the reactant complex of the gas-phase oxidative addition Ru(acac)2(CO) + HI → RuH(acac)2I(CO) (singlet; acac: acetylacetonate) was studied in PW6B95-D3(BJ)//ωB97X-D3(BJ) (remark: not checked against measurements), where its enthalpy at 298 K relative to the separated reactants equals -44.8 kJ/mol.
Within r²SCAN, amorphous BN (sp²-bonded) containing one interstitial Ag atom (mean of per-cell minimum-energy sites) (remark: not checked against measurements; the glass is a bond-switching model; the guest binds to a flaw of the glass in some cells; charge or spin leaves the guest in some cells; a charge between them is left out, as it didn't stay on the guest) is found to have a transition level above valence band (+1/-1) of 1.70 eV.
Within rev-vdW-DF2, the band of the Co-C stretch of C bonded to Co, O and three Rh (mixed with the symmetric Rh-C stretch of C bonded to Co, O and three Rh; the higher in wavenumber of 2 such; one mode per cell) at the reacting site after the step CoCp(CO)2 → Co(C5H5)(CO)* + CO* on pristine Rh(111) (1.0 nm² per periodic cell) (remark: the product may have lower forms) is found to have a mean length of the stretching bonds of 1.832 Å.
Within r2SCAN on r2SCAN+rVV10 geometries, a surface Ti atom (bonded to H and 9 Ti; 0.1 Å below the adsorbate-free surface's top heavy atom) beside reacted hexafluoroacetylacetone (enol) (split into C5HF4O2 (on Ti), 2 × F (on Ti) and H (on Ti)) on bare Ti(0001) surface (0.84 nm⁻² coverage) (remark: other products may be lower) is found to have a Bader charge of Ti (ground state) of 0.17 e and a Bader charge of Ti (with the core hole, counting its charge) of -0.53 e.
A vanadium atom occupying a Si lattice site complexed with a C interstitial in 4H-silicon carbide (#186) (4H polytype, charge +3, on the Si site with 4 C at 1.88 to 1.89 Å, atom: V with 5 C at 1.85 to 2.10 Å and 3 Si at 2.45 to 2.55 Å, part of the defect) was studied in r²SCAN, where its Bader charge of V (ground state) equals 1.46 e.
Within RPBE on r2SCAN geometries, vanadium in an interstitial position in ditungsten nitride (#141) (remark: not checked against measurements; the host's order may not be its lowest) is found to have a solution energy (against bulk V) of 5.66 eV.
Within r2SCAN molecular dynamics, a PKA on the O sublattice of IGZO (layered, Ga/Zn-ordered, axes b < a < c, PKA bonded to 1 Ga and 3 In, 182-atom supercell, 0 K, recoil ~3° off [100], 62° from the closest bond direction, impact parameter 0.9 Å to the In atom 3.9 Å ahead, single trajectory, recoil energy 14.3 eV) (remark: may be off, as a trajectory didn't conserve energy well; may depend on the k-points and the cell's size) is found to have a potential energy over the perfect crystal's (at 313.16 fs) of 9.02 eV.
Co substituted on the Al sublattice at the Al-terminated θ-CuAl2(001) ‖ O-terminated α-quartz SiO2(0001) coincidence interface (solute coverage 1 atom per 1.08 nm², 3:5 coincidence cell, 15° rotation, SiO2 strained 3.5% and -0.4%) was studied in r²SCAN (remark: not checked against measurements; an idealized interface, with no sites tried inside the SiO2; the partner has distorted; may depend strongly on the coverage; the solute relaxes over 1 Å off that site), where its segregation energy from a substitutional site in bulk CuAl2 (negative if bound) (most stable site) equals -1.04 eV.
The (N_{O} + W_{Hf}) complex in HZO (#7) (polar orthorhombic phase, Hf and Zr in alternate (001) planes, charge 0, at a 3-fold site of O, C1 symmetry, local vibrational mode: the only one, mainly a stretch of W-N) was studied in r²SCAN (remark: its lab check passed, but had no case like this), where its harmonic wavenumber equals 967 cm-1 and its harmonic wavenumber (¹⁵N in place of ¹⁴N at the defect's N) equals 939 cm-1.
An O vacancy (charge +2; 2.4 Å into the amorphous InGaZnO4 from the interface; nearest its centre are O at 2.1 Å, In at 2.2 Å and O at 2.4 Å) in a stack of non-crystalline HfO2 layer over a non-crystalline InGaZnO4 underlayer was studied in PBEsol on HSE06 geometries (remark: atoms' shifts narrowly missed their lab check; one small model of the interface; includes a wider rearrangement of the stack; atoms move off their sites), where its initial-state Ga 2p binding-energy shift caused by the defect (one atom 3.4 Å from the defect's centre) equals 0.48 eV, its initial-state O 1s binding-energy shift caused by the defect (one atom 3.5 Å from the defect's centre, the lower in value of 2 sorts there) equals -0.31 eV, its initial-state O 1s binding-energy shift caused by the defect (one atom 3.5 Å from the defect's centre, the higher in value of 2 sorts there) equals -0.20 eV, its initial-state Ga 2p binding-energy shift caused by the defect (one atom 3.5 Å from the defect's centre) equals 0.23 eV, its initial-state In 3d binding-energy shift caused by the defect (one atom 3.6 Å from the defect's centre) equals -0.08 eV and its initial-state Zn 2p binding-energy shift caused by the defect (one atom 3.6 Å from the defect's centre) equals 0.46 eV.
Within G0W0@ωB97X-D3(BJ)//ωB97X-D3(BJ), gaseous SiMe3(OtBu) (name: (tert-butoxy)trimethylsilane) is found to have a binding energy of occupied level 7 (counted from the highest, with levels of like energy grouped) of 13.6 eV, a binding energy of occupied level 8 (counted from the highest, with levels of like energy grouped) of 14.0 eV, a binding energy of occupied level 9 (counted from the highest, with levels of like energy grouped) of 14.4 eV, a binding energy of occupied level 10 (counted from the highest, with levels of like energy grouped) of 14.9 eV, a binding energy of occupied level 11 (counted from the highest, with levels of like energy grouped) of 15.6 eV and a binding energy of occupied level 12 (counted from the highest, with levels of like energy grouped) of 16.6 eV.
Within RPBE, Cl at a vacancy of W near W on Si's site in pentatungsten trisilicide (#140) (replacing one 8h Si atom) (remark: not checked against measurements) is found to have a formation energy relative to that of Cl on Si's site, at the 8h Si site of -0.28 eV.
Within HSE06 on r2SCAN geometries, a Zn atom (bonded to 4 O at 1.93 to 2.09 Å) in a-Ga-Zn-O (cation ratio Ga:Zn = 1:1) (defect-free, melt-quenched sample 5) (remark: such values missed their lab check; a learned potential made the glass) is found to have a quadrupole coupling C_Q of ⁶⁷Zn of 21.9 MHz.
Within r²SCAN, the point defect Sc_{Be} in wurtzite beryllium oxide (remark: may be far off, from a poor partition) is found to have a Bader charge of the Sc atom (defect charge +1) of 2.01 e, a Bader charge of the Sc atom (defect charge 0) of 1.53 e, a Bader charge of the Sc atom (defect charge -1) of 1.11 e, a Bader charge of the Sc atom (defect charge -2) of 1.29 e and a Bader charge of the Sc atom (defect charge -3) of 1.38 e.
Within PBEsol on rescaled r2SCAN geometries, an additional Cl atom in a-TiSi (in one cell, at the highest saddle of the easiest endless path, with nearby atoms Ti 2.22, Ti 2.43, Si 2.53, Ti 2.75 Å away, without zero-point energy) (remark: not checked against measurements; a saddle's energy may be too low, if the glass itself settled; an unconverged hop may be higher; for H in metallic glasses such barriers are mostly above the measured ones; a learned potential made the glass) is found to have an activation energy of permeation (per atom, from Cl2 gas) of 1.77 eV.
Within PBEsol, perovskite PbTiO3 ((110) film at -2% biaxial strain, space group Pm) (remark: not checked against measurements) is found to have a lowest zone-center optical phonon (20-atom cell, no LO-TO splitting) of 56 cm-1 and a highest zone-center optical phonon (20-atom cell, no LO-TO splitting) of 809 cm-1.
A C atom (bonded to H and 2 C, and to Ge of the surface) of intact adsorbed pyrrole on bare (100)-oriented germanium surface with asymmetric dimers in a primitive (2×2) pattern (0.78 nm⁻² coverage) was studied in PBEsol ΔSCF on r2SCAN+rVV10 geometries, where its core-level C 1s binding energy (from the vacuum level of the adsorbate-free surface, calibrated to one measured line) equals 289.82 eV.
A Zn atom (bonded to 4 O; 2.08 Å from the defect) at an O vacancy (charge +2; the missing O was bonded to 1 In and 3 Zn; nearest metals Zn at 2.1 Å, Zn at 2.1 Å, In at 2.5 Å, Zn at 2.8 Å and In at 3.3 Å) in a-In-Zn-O (cation ratio In:Zn = 1:3) was studied in r²SCAN (remark: such values missed their lab check; a learned potential made the glass), where its quadrupole coupling C_Q of ⁶⁷Zn equals -20.7 MHz and its field-gradient asymmetry η equals 0.66.
The ligand transfer F* + SiFCl3 → Cl* + SiF2Cl2, which hands Cl to a top Al atom (originally bonded to 3 O and 3 F) on fluorinated alpha-Al2O3(0001), 15.3 F/nm² (1.37 nm² slab cell) was studied in HSE06-D3(BJ)//r2SCAN+rVV10 (remark: not checked against measurements; a surface atom is also pulled from its site; the product has a lower form), where its reaction energy (from the separated reactants to the separated products) equals 2.67 eV and its desorption energy of the gaseous product equals 0.86 eV.
Within HSE06, 3.12 cat.% Ca-doped tetragonal HfO2 (P42/nmc) with 1.56% compensating plus 3.12% uncompensated vacancies on the O sites (fully relaxed, single Hf31CaO61 SQS) (remark: not checked against measurements; the tetragonal cell is distorted, and is tetragonal only on average) is found to have a calculated band gap (counting any defect levels) of 1.83 eV.
Within r²SCAN, a Zn atom (bonded to 4 O at 1.93 to 2.00 Å) in In-Ga-Zn oxide (amorphous, 1:3:6 metal atomic ratio) (defect-free, melt-quenched sample 5) (remark: such values missed their lab check; a learned potential made the glass) is found to have a quadrupole coupling C_Q of ⁶⁷Zn of 19.9 MHz and a field-gradient asymmetry η of 0.35.
GaAlAs2 (P-4m2) with Si on 6.25% of the Ga sites (6.8×10²⁰ cm⁻³) (ordered alloy, periodic array of neutral dopants, at the undoped r2SCAN lattice, no spin-orbit coupling) was studied in LAK on r2SCAN geometries (remark: not checked against measurements), where its Fermi level above the conduction band edge (undoped host with as many electrons in rigid bands) equals 0.391 eV and its density of states at the Fermi level (undoped host with as many electrons in rigid bands) equals 5.3e+21 per eV per cm³.
Within LAK on r2SCAN geometries, α-Ga2O3 (R-3c) with Al on 3.12% of the Ga sites (1.3×10²¹ cm⁻³) (periodic array of neutral dopants, at the undoped r2SCAN lattice, no spin-orbit coupling) (remark: the same calculation in HSE06 missed its lab check) is found to have a calculated change in the band gap on doping (between the host-like band edges) of 0.027 eV.
Within HSE06 on r2SCAN geometries, an O atom (bonded to 1 In and 2 Ga at 1.85 to 2.07 Å) in amorphous In-Ga-Zn oxide (In:Ga:Zn = 3:2:1) (defect-free, quenched sample 5) (remark: such values missed their lab check; a learned potential made the glass) is found to have a quadrupole coupling C_Q of ¹⁷O of 5.45 MHz.
Within PBEsol on HSE06 geometries, the (Si_{Al} + Vac_{N}) complex in aluminum nitride (charge -1, spin 1/2, about Cs symmetry, nucleus: Al with 3 N at 1.93 to 1.95 Å, 2.71 Å from the atom with the most spin, mean of 2 alike) (remark: the sign means little, as η is near 1) is found to have a quadrupole coupling eQVzz/h of ²⁷Al of 5.55 MHz.
Within harmonic transition-state theory on RPBE//rev-vdW-DF2, the reaction H2* → 2 H* on Si-terminated tetragonal WSi2(112) precovered with 12.1 Si per nm² (slab cell with a surface area of 1.24 nm²) (remark: the surface itself rearranges) is found to have a log10 of the forward rate constant in s⁻¹ (200 °C) of -1.3, a log10 of the forward rate constant in s⁻¹ (300 °C) of 0.6, a log10 of the forward rate constant in s⁻¹ (400 °C) of 1.9, a log10 of the backward rate constant in s⁻¹ (300 °C, per site at unit coverages) of 0.4 and a log10 of the reaction probability per collision from the gas (300 °C) of -11.9.
The point defect Ag_{i} in ordered inverse spinel zinc orthostannate (#91) was studied in r²SCAN, where its Bader charge of the Ag atom (defect charge +2) equals 0.90 e and its Bader charge of the Ag atom (defect charge +1) equals 0.60 e.
Within r2SCAN+rVV10, the band of the O-H stretch of weakly hydrogen-bonded OH bonded to Si (one mode per cell) at the reacting site before the step O-HfCl3* + tBuOH → O-HfCl2(OtBu)* + HCl (earlier: HfCl4 binds at O-H and loses Cl as HCl) on α-cristobalite SiO2(101) with 4.9 single silanols per nm² (1.6 nm² cell) (remark: not checked against measurements) is found to have an infrared intensity (per cell, field normal to the surface) of 2.7 km/mol.
Within rev-vdW-DF2, solid Ca(C9H10BN6)2 (C9H10BN6 has SMILES c1cnn([BH-](n2cccn2)n2cccn2)c1) (molecular crystal, space group P21/c, Z = 4 in the primitive cell, hypothetical structure based on the Sr analogue) (remark: this method missed its lab check on differences between like compounds; probably too high, as the crystal has no thermal expansion or disorder) is found to have a sublimation entropy at 298 K and 1 bar of 278 J/(mol K).
Within HSE06 on r2SCAN geometries, an O atom (bonded to 1 In and 2 Ga; 3.41 Å from the defect) at an O vacancy (charge 0; the missing O was bonded to 1 In, 2 Ga and 1 Zn; nearest metals In at 1.6 Å, Ga at 1.7 Å, Ga at 2.3 Å, Zn at 2.8 Å and Ga at 3.4 Å) in amorphous In-Ga-Zn oxide (In:Ga:Zn = 2:3:1) (remark: such values missed their lab check; a learned potential made the glass) is found to have a quadrupole coupling C_Q of ¹⁷O of 5.05 MHz.
Within DD-PBE0 on HSE06 geometries, the (Ga_{As} + S_{As}) complex in gallium arsenide (charge 0, spin 1/2, about C1 symmetry, nucleus: As with 4 Ga at 2.45 to 2.51 Å, 3.95 Å from the atom with the most spin) (remark: sensitive to the k-mesh) is found to have a net spin on the atom (in its Voronoi cell) of 0.060 electrons.
Within r2SCAN ΔSCF, an In atom (with a share of the trapped electrons; neighbours O at 2.10, 2.16, 2.21 and 2.27 Å; nearest metal Ga at 2.73 Å; 1.8 Å from the defect) at an O vacancy (charge 0; the missing O was bonded to 2 In and 1 Ga; nearest metals Ga at 1.6 Å, In at 1.8 Å, In at 2.5 Å, In at 3.3 Å and In at 3.5 Å) in In-Ga-Zn oxide (amorphous, 4:1:1 metal atomic ratio) (remark: not checked against measurements; a learned potential made the glass) is found to have a core-level In 3d binding-energy shift (relative to its element's mean in the defect-free film) of -0.18 eV.